gallium(III) nitride, point defect Co(Ga), charge 0, spin 2, about Cs symmetry, nucleus: Ga with 4 N at 1.94 to 1.96 Å, 3.16 Å from the atom with the most spin by HSE06 -> quadrupole coupling eQVzz/h of ⁶⁹Ga 5.66 MHz, field-gradient asymmetry η 0.17, net spin on the atom (in its Voronoi cell) 0.009 electrons, net s spin on the atom (in its PAW sphere) 0.001 electrons, net p spin on the atom (in its PAW sphere) 0.005 electrons, net d spin on the atom (in its PAW sphere) 0.004 electrons